Compound; Case; Functional; Remark; Result
a-InGaZnO (In:Ga:Zn = 1:3:6); "O vacancy with one H 2.8 Å away (charge 0; as H on metal; the missing O was bonded to 2 In, 1 Ga and 1 Zn; the metals nearest to the vacant site are In at 1.2 Å, Zn at 1.9 Å, Ga at 2.5 Å, In at 3.2 Å and Zn at 3.4 Å)"; LAK on r2SCAN geometries; "not checked against measurements; a learned potential made the glass; it may ionize in a larger cell; this form is never the stable one in HSE06"; "rms EPR linewidth ΔB_rms (whole pattern, In, Ga and H hyperfine structure) 437.1 mT; second-moment width √M2 of the full In, Ga and H ESR hyperfine envelope omitting the nucleus with the largest share of M2 14.9 mT; participation ratio (PR) of the spin density as a fraction of a roughly 150-atom cell 0.052"
a-InGaZnO (In:Ga:Zn = 2:1:3); "O vacancy with one H 3.5 Å away (charge 0; as H on metal; the missing O was bonded to 1 Ga and 3 Zn; the metals nearest to the vacant site are Zn at 1.6 Å, Zn at 2.0 Å, Zn at 2.0 Å, Zn at 2.2 Å and Zn at 3.2 Å)"; LAK on r2SCAN geometries; "not checked against measurements; a learned potential made the glass; this form is never the stable one in HSE06"; "rms EPR linewidth ΔB_rms (whole pattern, In, Ga and H hyperfine structure) 14.8 mT; second-moment width √M2 of the full In, Ga and H ESR hyperfine envelope omitting the nucleus with the largest share of M2 12.0 mT; participation ratio (PR) of the spin density as a fraction of a roughly 160-atom cell 0.073"
amorphous In-Zn oxide (In:Zn = 2:1); "O vacancy holding one H (charge 0; as H on metal; the missing O was bonded to 2 In and 2 Zn; nearest metals Zn at 1.8 Å, Zn at 2.1 Å, In at 2.5 Å, In at 2.8 Å and In at 3.1 Å)"; HSE06 on r2SCAN geometries; "not checked against measurements; a learned potential made the glass; it may ionize in a larger cell; this form is never the stable one in HSE06"; "rms EPR linewidth ΔB_rms (whole pattern, In, Ga and H hyperfine structure) 441.1 mT; second-moment width √M2 of the full In, Ga and H ESR hyperfine envelope omitting the nucleus with the largest share of M2 12.8 mT; participation ratio (PR) of the spin density as a fraction of a roughly 170-atom cell 0.035"
amorphous In-Ga-Zn oxide (In:Ga:Zn = 4:1:1); "O vacancy with one H 2.0 Å away (charge 0; as H on metal; the missing O was bonded to 3 In and 1 Zn; the metals nearest to the vacant site are In at 1.9 Å, Ga at 1.9 Å, In at 2.5 Å, In at 3.0 Å and Zn at 3.0 Å)"; r2SCAN; "not checked against measurements; a learned potential made the glass; the structure isn't a minimum in HSE06; it may ionize in a larger cell; this form is never the stable one in HSE06"; "rms EPR linewidth ΔB_rms (whole pattern, In, Ga and H hyperfine structure) 134.3 mT; second-moment width √M2 of the full In, Ga and H ESR hyperfine envelope omitting the nucleus with the largest share of M2 46.7 mT; participation ratio (PR) of the spin density as a fraction of a roughly 170-atom cell 0.053"